Computed values

CaGeCO [R3m] by PBEsol -> ρ 3.519 g/cm³, mean NN distance 2.037 Å, lattice constant a 3.555 Å, c 18.20 Å, ⟨d⟩ from the Ca site to its 4 NNs 2.355 Å